Calculated properties

Compound  Case  Theory  Remark  Highest stable charge state [e]
B1 PbSe  tin at the selenium position (SnSe)  r2SCAN+rVV10 with HSE06 band edges  a further charge may be stable; a charge may not be stable; this method missed its lab check  4